Crystal  System  Method  Remark  Result
clean Pd(111)  O atom (in C5MoO5; bonded to C; O-C 1.14 Å) of reacted Mo(CO)6 (split into C5MoO5 (on Pd) and CO (on Pd)), surface concentration Γ = 0.95 nm⁻²  RPBE ΔSCF on r2SCAN+rVV10 geometries  not checked against measurements; other products may be lower; a charge-transfer final state, so the main line may lie higher  core-level shift (CLS) of O 1s, after addition of the surface's pre-adsorption work function, with respect to O bound to C in the free hexacarbonylmolybdenum(0) molecule -2.35 eV
amorphous ternary oxide containing gallium and zinc in a mole ratio of 2 to 1  O atom (neighbours Ga at 1.90 Å (which has 4 O), Ga at 1.91 Å (4 O), Ga at 1.93 Å (4 O); 2.78 Å from the defect) at an O vacancy (charge 0; the missing O was bonded to 2 Ga and 1 Zn; nearest metals Ga at 1.7 Å, Zn at 1.7 Å, Ga at 2.4 Å, Ga at 3.2 Å and Ga at 3.5 Å)  HSE06 ΔSCF on r2SCAN geometries  not checked against measurements; a learned potential made the glass  core-electron binding energy shift ΔCEBE of O 1s from the O mean in the defect-free film 0.90 eV
amorphous ternary oxide containing gallium and zinc in a mole ratio of 1 to 5  O atom (neighbours Zn at 1.98 Å (which has 4 O), Zn at 1.98 Å (4 O), Zn at 2.00 Å (4 O), Zn at 2.04 Å (4 O); 2.73 Å from the defect) at an O vacancy holding one H (charge +1; as H on metal; the missing O was bonded to 5 Zn; nearest metals Zn at 1.9 Å, Zn at 2.3 Å, Zn at 2.3 Å, Zn at 2.4 Å and Zn at 2.7 Å)  HSE06 ΔSCF on r2SCAN geometries  not checked against measurements; a learned potential made the glass; without the cell's charged background, about 0.2 eV higher per unit of positive charge  core-electron binding energy shift ΔCEBE of O 1s from the O mean in the defect-free film 0.24 eV
amorphous ternary oxide containing gallium and zinc in a mole ratio of 1 to 1  O atom (neighbours Ga at 1.87 Å (which has 4 O), Zn at 1.97 Å (4 O), Zn at 2.05 Å (4 O), Zn at 2.07 Å (4 O)), defect-free quenched configuration #7  LAK ΔSCF on r2SCAN geometries  not checked against measurements; a learned potential made the glass  core-electron binding energy shift ΔCEBE of O 1s from the O mean in the defect-free film 0.26 eV
orthorhombic Hf<sub>0.5</sub>Zr<sub>0.5</sub>O<sub>2</sub> capacitor with TiN(111) electrodes and an excess of 5.6 oxygen atoms per nm²  O atom (bonded to 2 Hf at 2.03 to 2.16 Å and 1 Zr at 2.05 Å; 2.9 Å from the defect's centre; 4.2 Å into the orthorhombic Hf0.5Zr0.5O2 from the electrode's outer plane that the polarization points away from) at Al on Zr's site (3.1 Å into the orthorhombic Hf0.5Zr0.5O2 from the electrode's outer plane that the polarization points away from) in a stack  LAK ΔSCF on r2SCAN geometries  atoms' shifts narrowly missed their lab check; one small model of the interface; the oxide has a head-to-head domain wall  O 1s CLS vs. the same atom with the defect absent -0.47 eV
amorphous Al2O3 on amorphous InGaZnO4  O atom (bonded to 3 Al at 1.73 to 1.95 Å; 3.0 Å from the defect's centre; 3.1 Å into the amorphous Al2O3 from the interface) at an O vacancy with added Cl (charge +1; 2.1 Å into the amorphous Al2O3 from the interface) in a stack  PBEsol ΔSCF on HSE06 geometries  atoms' shifts narrowly missed their lab check; one small model of the interface; includes a wider rearrangement of the stack  O 1s CLS vs. mean BE inside defect-free a-Al<sub>2</sub>O<sub>3</sub> 0.49 eV; O 1s initial-state shift with respect to the average binding energy in the interior of the amorphous Al<sub>2</sub>O<sub>3</sub> without the defect 0.45 eV; O 1s binding energy shift arising from final-state effects, relative to the average line inside the amorphous Al<sub>2</sub>O<sub>3</sub> in the absence of the defect 0.04 eV
Si(001) with an overlayer of HfO<sub>2</sub>  O atom (bonded to 3 Hf at 1.96 to 2.20 Å; 4.5 Å from the defect's centre; 2.2 Å into the amorphous HfO2 from the interface) at an O vacancy (charge 0; 2.7 Å into the amorphous HfO2 from the interface) in a stack  PBEsol ΔSCF on HSE06 geometries  atoms' shifts narrowly missed their lab check; one small model of the interface  O 1s CLS vs. the same atom with the defect absent 0.03 eV; O 1s core-level shift in the initial-state approximation, with respect to the same atom in the absence of the defect 0.03 eV; final-state relaxation contribution to the O 1s BE shift vs. the same atom with no defect 0.00 eV
amorphous ternary oxide containing indium and gallium in a mole ratio of 2 to 1  O atom (of those within 4 Å) whose 1s level changes most at an O vacancy holding two H (charge 0)  HSE06 ΔSCF on r2SCAN geometries  not checked against measurements; a learned potential made the glass; some sites aren't minima in HSE06; some sites include a lasting rearrangement of the glass  mean O 1s core-level binding-energy shift over 8 sites (relative to the O mean in the defect-free film) -0.09 eV; O 1s core-level binding energy shift relative to the O average in the defect-free film (minimum over 8 sites) -0.86 eV; O 1s core-level shift (CLS) from the mean O 1s BE of the defect-free film, maximum across 8 sites 0.43 eV; intersite spread in the chemical shift of the O 1s photoelectron binding energy (1σ, 8 sites) 0.38 eV
amorphous In-Ga oxide (In:Ga = 1:1)  O atom (neighbours Ga at 1.84 Å (which has 4 O), In at 2.07 Å (5 O), In at 2.24 Å (6 O)), defect-free, quenched sample 6  r2SCAN ΔSCF  not checked against measurements; a learned potential made the glass  core-electron binding energy shift ΔCEBE of O 1s from the O mean in the defect-free film 0.01 eV
H/4H-SiC(000-1) (1 ML, atop C)  O atom (bonded to C and Si of the surface) of adsorbed atomic O, surface concentration Γ = 1.02 nm⁻²  HSE06 ΔSCF on r2SCAN+rVV10 geometries  not checked against measurements; at best metastable, as a reacted form is lower; a bond of the surface opens  O 1s binding energy shift relative to O bonded to 2 H in gas-phase H<sub>2</sub>O -5.31 eV
SiO<sub>2</sub> on strained Si<sub>0.75</sub>Ge<sub>0.25</sub>(110) lattice-matched in plane to Si  O atom (bonded to 2 Si at 1.62 to 1.64 Å with an angle of 127°; 2.3 Å from the defect's centre; 2.3 Å into the amorphous SiO2 from the interface) at an O vacancy (charge 0; 0.6 Å into the amorphous SiO2 from the interface) in a stack  PBEsol ΔSCF on HSE06 geometries  atoms' shifts narrowly missed their lab check; one small model of the interface  O 1s CLS vs. mean BE inside defect-free a-SiO<sub>2</sub> -0.55 eV; O 1s initial-state shift with respect to the average binding energy in the interior of the amorphous SiO<sub>2</sub> without the defect 0.06 eV; O 1s binding energy shift arising from final-state effects, relative to the average line inside the amorphous SiO<sub>2</sub> in the absence of the defect -0.61 eV
a-Al<sub>2</sub>O<sub>3</sub>/a-InGaZn<sub>4</sub>O<sub>7</sub> stack  O atom (bonded to 1 N at 1.54 Å and 2 Al at 1.77 to 1.84 Å; bonded to the added N; 5.1 Å into the amorphous Al2O3 from the interface) at an O vacancy with added N (charge +1; 5.3 Å into the amorphous Al2O3 from the interface) in a stack  r2SCAN ΔSCF on HSE06 geometries  atoms' shifts narrowly missed their lab check; one small model of the interface  O 1s CLS vs. mean BE inside defect-free a-Al<sub>2</sub>O<sub>3</sub> 1.87 eV
SiO<sub>2</sub> on a 4H-SiC(11-20) substrate  O atom (bonded to 3 Si at 1.81 to 1.84 Å; 0.4 Å from the defect's centre; 2.6 Å into the 4H-SiC from the interface) at a C vacancy (charge 0; 2.2 Å into the 4H-SiC from the interface) in a stack  PBEsol ΔSCF on HSE06 geometries  atoms' shifts narrowly missed their lab check; one small model of the interface; atoms move off their sites; includes this model's interface dipole  O 1s CLS vs. mean BE inside defect-free a-SiO<sub>2</sub> 0.65 eV; O 1s initial-state shift with respect to the average binding energy in the interior of the amorphous SiO<sub>2</sub> without the defect 2.27 eV; O 1s binding energy shift arising from final-state effects, relative to the average line inside the amorphous SiO<sub>2</sub> in the absence of the defect -1.62 eV
a-HfO<sub>2</sub>/a-InGaZn<sub>4</sub>O<sub>7</sub> stack  O atom (bonded to 3 Hf at 1.96 to 2.17 Å; 3.1 Å from the defect's centre; 5.8 Å into the amorphous HfO2 from the other interface) at an O vacancy (charge +2; 3.7 Å into the amorphous HfO2 from the interface) in a stack  PBEsol ΔSCF on HSE06 geometries  atoms' shifts narrowly missed their lab check; one small model of the interface; includes a wider rearrangement of the stack; atoms move off their sites; the defect has rebonded away from its first site  O 1s CLS vs. the same atom with the defect absent 0.52 eV; O 1s core-level shift in the initial-state approximation, with respect to the same atom in the absence of the defect 0.42 eV; final-state relaxation contribution to the O 1s BE shift vs. the same atom with no defect 0.10 eV
trimethylsilylated α-cristobalite SiO<sub>2</sub>(101) (2.4 OSiMe3/nm², 2.4 OH/nm²)  O atom (in C5H5F3O2; bonded to H and C; donating an H bond to O) of reacted trifluoroacetylacetone (enol) (turned into C6H8F3O2 (with CH3 from the slab, on Si)), surface concentration Γ = 0.61 nm⁻²  PBEsol ΔSCF on r2SCAN+rVV10 geometries  not checked against measurements; one of several forms of this termination; other products may be lower  core-level O 1s binding-energy shift (relative to O bonded to H and C in gaseous Htfac) -1.49 eV
amorphous In-Ga-Zn oxide (In:Ga:Zn = 3:2:1)  O atom (neighbours Ga at 1.80 Å (which has 4 O), Zn at 1.91 Å (5 O), Zn at 1.92 Å (4 O)), defect-free, quenched sample 5  LAK ΔSCF on r2SCAN geometries  not checked against measurements; a learned potential made the glass  core-electron binding energy shift ΔCEBE of O 1s from the O mean in the defect-free film 0.05 eV
a-HfO<sub>2</sub>/a-SiO<sub>2</sub> stack  O atom (bonded to 1 O at 1.45 Å and 3 Hf at 2.19 to 2.27 Å; bonded to the added O; 3.0 Å into the amorphous HfO2 from the interface) at interstitial O (charge 0; 3.4 Å into the amorphous HfO2 from the interface) in a stack  HSE06 ΔSCF  atoms' shifts narrowly missed their lab check; one small model of the interface  O 1s CLS vs. mean BE inside defect-free a-HfO<sub>2</sub> 2.76 eV
uncovered (100) face of Si<sub>0.5</sub>Ge<sub>0.5</sub>, reconstructed into asymmetric dimers with primitive (2×2) periodicity  O atom (bonded to C, and to Si of the surface) of intact adsorbed acetylacetone (enol), surface concentration Γ = 0.82 nm⁻²  r2SCAN ΔSCF on r2SCAN+rVV10 geometries  not checked against measurements; one random arrangement of the alloy  O 1s XPS chemical shift from O bound to C in gas-phase acetylacetone (Hacac) -0.38 eV; initial-state part of the O 1s shift (relative to O bonded to C in gaseous Hacac) 1.49 eV; final-state (screening) contribution to the O 1s core-level binding-energy shift relative to O bonded to C in gaseous Hacac -1.87 eV
amorphous phase of In-Ga-Zn-O with 1:1:4 cation stoichiometry  O atom (of those within 4 Å) whose 1s level changes most at interstitial H (charge -1)  HSE06 ΔSCF on r2SCAN geometries  not checked against measurements; a learned potential made the glass; without the cell's charged background, about 0.2 eV higher per unit of positive charge; some sites include a lasting rearrangement of the glass; most sites probably have a lower form  mean O 1s core-level binding-energy shift over 24 sites (relative to the O mean in the defect-free film) -0.39 eV; O 1s core-level binding energy shift relative to the O average in the defect-free film (minimum over 24 sites) -1.24 eV; O 1s core-level shift (CLS) from the mean O 1s BE of the defect-free film, maximum across 24 sites 0.86 eV; O 1s core-level binding energy shift relative to the O average in the defect-free film, averaged over the 3 sites bonded to 1 Ga and 3 Zn 0.10 eV; O 1s XPS binding-energy shift from the element's average in the defect-free film (mean over the 3 sites with a bonding environment of 1 In, 1 Ga and 1 Zn) -0.19 eV
amorphous InGaZnO4 of low density (5.24 g/cm³)  O atom (of a hydroxyl; neighbours Ga at 1.94 Å (which has 5 O), In at 2.31 Å (6 O); H at 0.968 Å; 0.97 Å from the defect) at interstitial H (charge +1; as a hydroxyl; nearest metals Ga at 2.4 Å, Ga at 2.6 Å, In at 2.8 Å, In at 3.1 Å and Zn at 3.3 Å)  r2SCAN ΔSCF  a learned potential made the glass; includes a lasting rearrangement of the glass; without the cell's charged background, about 0.2 eV higher per unit of positive charge  core-electron binding energy shift ΔCEBE of O 1s from the O mean in the defect-free film 1.36 eV
amorphous phase of In-Ga-Zn-O with 10:1:1 cation stoichiometry  O atom (of a hydroxyl; neighbours In at 2.01 Å (which has 5 O), In at 2.16 Å (6 O), In at 2.49 Å (5 O); H at 1.043 Å; 1.04 Å from the defect) at interstitial H (charge +1; as a hydroxyl; nearest metals In at 2.5 Å, In at 2.6 Å, In at 2.6 Å, In at 2.7 Å and In at 3.2 Å)  HSE06 ΔSCF on r2SCAN geometries  a learned potential made the glass; without the cell's charged background, about 0.2 eV higher per unit of positive charge  core-electron binding energy shift ΔCEBE of O 1s from the O mean in the defect-free film 1.30 eV
a-HfO<sub>2</sub>/a-InGa<sub>3</sub>Zn<sub>2</sub>O<sub>8</sub> stack  O atom (bonded to 1 Al at 1.94 Å, 1 Ga at 2.10 Å and 2 Hf at 2.27 to 2.28 Å; bonded to the added Al; 0.9 Å into the amorphous InGa3Zn2O8 from the interface) at Al on Ga's site with added H (charge +1; 1.4 Å into the amorphous InGa3Zn2O8 from the interface) in a stack  HSE06 ΔSCF  atoms' shifts narrowly missed their lab check; one small model of the interface  O 1s CLS vs. the same atom with the defect absent 0.26 eV
a-SiO<sub>2</sub>/a-InGaZnO<sub>4</sub> stack (model 2)  O atom (bonded to 2 Ga at 1.84 to 1.86 Å and 1 Zn at 2.06 Å; 2.6 Å from the defect's centre; 3.3 Å into the amorphous InGaZnO4 from the interface) at an O vacancy with 2 N in place of 2 O beside it (charge +5; spin moment 1 μB; 4.0 Å into the amorphous InGaZnO4 from the interface) in a stack  HSE06 ΔSCF  atoms' shifts narrowly missed their lab check; one small model of the interface; the mean of any spin-split line; includes a wider rearrangement of the stack; an unsure alignment; atoms move off their sites; the defect has rebonded away from its first site  O 1s CLS vs. mean BE inside defect-free a-InGaZnO<sub>4</sub> 1.49 eV
a-HfO<sub>2</sub> on monolayer WS<sub>2</sub>  O atom (bonded to 1 O at 1.44 Å and 1 Hf at 2.02 Å with an angle of 107°; 0.0 Å from the defect's centre; 2.5 Å into the amorphous HfO2 from the interface) at an O dangling bond (backed by one Hf) (charge +1; 2.5 Å into the amorphous HfO2 from the interface) in a stack  r2SCAN ΔSCF on HSE06+D3(BJ) geometries  atoms' shifts narrowly missed their lab check; one small model of the interface; atoms move off their sites  O 1s CLS vs. mean BE inside defect-free a-HfO<sub>2</sub> 1.72 eV